Calculated properties

V2MnRu (P4/mmm, #123) / r²SCAN / density of states within about 0.2 eV of the Fermi level 0.724 states/eV per atom / mean Fermi velocity 3.260 10⁵ m/s
SrCo2As2 (I4/mmm) / GGA-PBE / density of states within about 0.2 eV of the Fermi level 0.649 states/eV per atom / spin polarisation near the Fermi level 25.16 % / largest spin moment on one atom 0.517 μB / Drude plasma energy (mean over directions) 3.847 eV / Drude plasma energy (in the basal plane) 4.194 eV / Drude plasma energy (along c) 3.036 eV
ThHg2 (P63/mmc), -2.4% biaxial strain in the (10-10) plane / optB88-vdW / density of states within about 0.2 eV of the Fermi level 0.546 states/eV per atom
β-tungsten monoboride, -0.75% uniaxial strain along [001] / rev-vdW-DF2 / density of states within about 0.2 eV of the Fermi level 0.406 states/eV per atom / mean Fermi velocity 6.660 10⁵ m/s
PtReSe4 (P2/m) / DFT-LDA / density of states within about 0.2 eV of the Fermi level 0.601 states/eV per atom
Zr2AgC (P6_3/mmc, #194) / GGA-PBEsol / density of states within about 0.2 eV of the Fermi level 0.814 states/eV per atom
ScTiCo4 (F-43m, #216), on the lattice of ScZrCo4 / GGA-PBEsol / density of states within about 0.2 eV of the Fermi level 1.311 states/eV per atom / spin polarisation near the Fermi level -36.05 % / largest spin moment on one atom 0.821 μB
RuNiSi4 (R-3m, #166), at 3 GPa / GGA-PBEsol / density of states within about 0.2 eV of the Fermi level 0.343 states/eV per atom
LaB6 (lanthanum hexaboride) (Pm-3m, #221) / PBEsol+SOC / density of states within about 0.2 eV of the Fermi level 0.134 states/eV per atom
β-tin (I4_1/amd, #141), -2% biaxial strain in the (001) plane / revTPSS / density of states within about 0.2 eV of the Fermi level 0.440 states/eV per atom / mean Fermi velocity 13.17 10⁵ m/s
PbSnCTe (R3m, #160) / GGA-PBE / density of states within about 0.2 eV of the Fermi level 0.321 states/eV per atom
ordered Hf0.75Zr0.25C (R-3m, #166) / GGA-PBE / density of states within about 0.2 eV of the Fermi level 0.142 states/eV per atom
RuCoNiSi6 (Imm2), at 8 GPa / DFT-LDA / density of states within about 0.2 eV of the Fermi level 0.322 states/eV per atom
SrAl2Si2 (P-3m1, #164), at 3 GPa / PW91 / density of states within about 0.2 eV of the Fermi level 0.133 states/eV per atom
hcp osmium, +2% uniaxial strain along [11-20], other dimensions held / DFT-LDA / density of states within about 0.2 eV of the Fermi level 0.579 states/eV per atom / mean Fermi velocity 7.928 10⁵ m/s / energy relative to the unstrained cell 12.31 meV/atom / uniaxial stress, positive in tension 14.71 GPa
Lu2IrNi (Fm-3m, #225) / revPBE / density of states within about 0.2 eV of the Fermi level 0.490 states/eV per atom / mean Fermi velocity 6.383 10⁵ m/s
orthorhombic nickel germanide, -2.4% biaxial strain in the (100) plane / GGA-PBE / density of states within about 0.2 eV of the Fermi level 0.293 states/eV per atom
Ta2Cr3CN4 (Amm2, #38), on the lattice of Ta2Nb3CN4 / revPBE / density of states within about 0.2 eV of the Fermi level 0.496 states/eV per atom / spin polarisation near the Fermi level 44.26 % / largest spin moment on one atom 1.632 μB
ordered Hf0.5Ti0.5SeTe (P3m1, #156), -1.5% biaxial strain in the (0001) plane / rev-vdW-DF2 / density of states within about 0.2 eV of the Fermi level 0.314 states/eV per atom / energy relative to the unstrained cell 3.930 meV/atom / mean in-plane stress, positive in tension -1.631 GPa
W3GeSi5 (Cm, #8), +1.5% shear strain between [001] and [010] / GGA-PBE (remark: doubtful) / density of states within about 0.2 eV of the Fermi level 0.116 states/eV per atom
Ru2Si (P-62m, #189), at 5 GPa / GGA-PBE / density of states within about 0.2 eV of the Fermi level 0.731 states/eV per atom
MnCdSeTe (P3m1, #156) / GGA-PBE / density of states within about 0.2 eV of the Fermi level 0.303 states/eV per atom / mean Fermi velocity 3.099 10⁵ m/s / spin polarisation near the Fermi level -2.27 % / largest spin moment on one atom 4.119 μB
fluorite-type Al2Cu (Fm-3m, #225), -3% biaxial strain in the (001) plane / r²SCAN+D4 / density of states within about 0.2 eV of the Fermi level 0.263 states/eV per atom / mean Fermi velocity 11.44 10⁵ m/s / energy relative to the unstrained cell 17.91 meV/atom / mean in-plane stress, positive in tension -6.396 GPa
Ba2ScSbS6 (Fm-3m, #225) / DFT-LDA / density of states within about 0.2 eV of the Fermi level 0.259 states/eV per atom
Nb3CN2 (P-3m1, #164) / r²SCAN / density of states within about 0.2 eV of the Fermi level 0.437 states/eV per atom
Si5C (I-4m2, #119), -1% uniaxial strain along [001] / r²SCAN / density of states within about 0.2 eV of the Fermi level 0.031 states/eV per atom
MnFePd3Ni3 (P4mm, #99) / GGA-PBE / density of states within about 0.2 eV of the Fermi level 0.693 states/eV per atom / spin polarisation near the Fermi level -47.09 % / largest spin moment on one atom 3.475 μB
Mg2MoN2F (P-6m2) / GGA-PBE / density of states within about 0.2 eV of the Fermi level 0.394 states/eV per atom
CoFe (P-6m2, #187), -0.5% biaxial strain in the (0001) plane / r²SCAN / density of states within about 0.2 eV of the Fermi level 0.987 states/eV per atom / mean Fermi velocity 3.250 10⁵ m/s / spin polarisation near the Fermi level -74.13 % / largest spin moment on one atom 2.796 μB / energy relative to the unstrained cell 0.857 meV/atom / mean in-plane stress, positive in tension -2.379 GPa; vs experiment: unstrained CoFe (CuZn type, Pm-3m): ordered moment = 3 μB (for Fe, ordered state)
W2Mo (Fmmm, #69), -0.75% uniaxial strain along [010] / GGA-PBEsol / density of states within about 0.2 eV of the Fermi level 0.492 states/eV per atom / mean Fermi velocity 7.881 10⁵ m/s / energy relative to the unstrained cell 1.146 meV/atom / uniaxial stress, positive in tension -2.893 GPa
CoPt3Cu2 (P3m1, #156), -4.5% biaxial strain in the (11-20) plane / revPBE / density of states within about 0.2 eV of the Fermi level 0.767 states/eV per atom / spin polarisation near the Fermi level -38.62 % / largest spin moment on one atom 1.818 μB
ordered Sn0.375Ge0.375Si0.25 (P3m1, #156), +1% biaxial strain in the (11-20) plane / DFT-LDA / density of states within about 0.2 eV of the Fermi level 0.084 states/eV per atom